Simulation summary

Within r2SCAN with HSE06 band edges, P on O's site in ZrSiO4 (I41/amd) (remark: such peaks were too low in GaN; this method missed its lab check on levels) is found to have an emission peak if radiative (hole capture at charge -1) of 3.07 eV.
W at an interstitial site in zinc-blende ZnS was studied in r2SCAN with HSE06 band edges (remark: a lower state may be missing; such peaks were too low in GaN), where its emission peak if radiative (hole capture at charge +1) equals 1.44 eV.